DFT results

We ran r2SCAN on rock-salt RbF in Fm-3m and found that its magnetic moment is 0.00 μB per atom.
When an interstitial Cl atom in scheelite-type yttrium orthovanadate is calculated with r2SCAN, the relaxation volume of one Cl interstitial is 17.8 Å3 and the change in total magnetic moment of the cell on adding one Cl atom is 1 μ_B.
When hafnium tantalum nitride (HfTaN) in P4/nmm is calculated with r2SCAN, the volume per atom is 14.1 Å³ per atom.
When ZnBeSi2N4 in I-4 is calculated with evGW0, the calculated E_gap is 5.65 eV.
When a (10-12) slab of intermetallic ThHg2 in P63/mmc is calculated with r2SCAN (remark: on (10−12), N next to Th, H to Hg and Th), the ΔE‡_diss(NH3*, r²SCAN) is 0.91 eV, the r²SCAN co-adsorption energy of adjacent NH3 fragments is -1.35 eV and the r2SCAN saddle-point energy for NH3 dissociation is -0.258 eV.
When yttrium titanium niobium oxide (YTiNbO6) in P21/c is calculated with r2SCAN+U (remark: the crystal is unstable), the O2 release energy is 7.43 eV per molecule.
When interstitial F in NbAsTe in Immm is calculated with r2SCAN, the relaxation volume of one F interstitial is 12.8 Å3 and the change in total magnetic moment of the cell on adding one F atom is 0.00 μ_B.
When Ga7Al(BF4)8 in I-42m is calculated with r2SCAN, the volume per atom is 15.4 Å³ per atom.
When intermetallic HfRh2Au in P4/mmm is calculated with r2SCAN (remark: the magnetic order is undecided), the maximum on-site magnetic moment is 0.23 μ_B, the volume magnetization μ0M is 0.08 T, the absolute value of the spin polarization at EF is 32 % and the FM stabilisation energy against the most favourable competing order is 2 meV per magnetic atom.
When tantalum gallium carbide (Ta4GaC2) in Cmcm is calculated with r2SCAN, the density is 14.16 g/cc, the energy above the lowest-energy combination of other phases is 63 meV atom⁻¹, the cohesive energy (E_coh) is 7.69 eV atom⁻¹ and the DOS(EF) is 0.37 per eV per atom.
We ran r2SCAN on titanium rhodium nitride (Ti3RhN) in Cmcm and found that its volume per atom is 13.4 Å³ per atom.
We ran DD-RSH-CAM with spin-orbit coupling on Cd2Si(P2O7)2 in C2/c and found that its calculated E_gap is 8.98 eV.